[DFT-r2SCAN] FeAsO (P2₁/c): states at the Fermi level = 0.21 per eV per atom
[DFT-r2SCAN] Zr₂ZnC (R3̄m): states at the Fermi level = 0.32 per eV per atom